First-principles data

Crystal; System; Method; Shortest bond from adsorbate I to surface Ru [Å]; Longest C-H bond length within the adsorbate [Å]; C-C bond length within the adsorbate [Å]; C-I bond length within the adsorbate [Å]
CH3CH2I adsorbed on Ru(0001) precovered with 9.8 CO per nm²; 1.02 nm² cell; rev-vdW-DF2; 2.73; 1.10; 1.50; 2.26